Compound & Space group & System & Method & Theoretical widest gap near the Fermi level [eV] & Theoretical gap between filled and empty levels [eV] \\
\hline
Cu10In5B5As2S18 & P1 & close pair & HSE & 1.693 & 0.101 \\